DFT (r2SCAN) gives rhombohedral Au1 Pd1 in R-3m, no. 166 a lattice parameter along the a axis of 2.853 Å and a c-axis lattice parameter of 13.83 Å.
DFT-PBEsol gives CoNi2Si6 in I4/mmm a calculated Eg of 0.0 eV.
DFT-PBEsol predicts that Cs2RbAgF6 in Fm-3m has a lattice parameter along the a axis of 9.336 Å.
DFT (LDA) predicts that monoclinic Ge2 S4 Sb2 Se1 in Cm, no. 8 has an avg. distance from Se to its 4 NNs of 2.719 Å and an avg. distance from S to its 4 NNs of 2.676 Å.
PET-OMAD-S (machine-learned potential) predicts that a neutral missing indium atom (VIn) (site 3 of 3) in rhombohedral Au2 In3 Sn1 in R3m, no. 160 (24-atom simulation cell, with respect to the elemental phases) has an energy of formation of 0.8 eV.
rVV10 gives orthorhombic Mo1 O6 W1 in Pmc2_1, no. 26 a lattice parameter along the a axis of 3.746 Å, a unit-cell edge length b of 3.875 Å, a c-axis lattice parameter of 14.19 Å, a crystallographic density Dx of 6.059 g/cm^3, a nearest-neighbor distance averaged over all atoms of 1.791 Å and a mean layer spacing of 7.094 Å.
hybrid DFT (HSE06) gives a free-standing 2D crystal of monoclinic Bi1 Sb2 Sc1 Te6 in Cm, no. 8 (layer number N = 1) (remark: doubtful) a conduction band minimum below the vacuum level of 4.5 eV.
DFT-PBE gives a neutral missing indium atom (VIn) (site 2 of 2) in triclinic As7 Ga5 In2 in P1, no. 1 (28-atom simulation cell, with respect to the elemental phases) an energy of formation of 3.0 eV.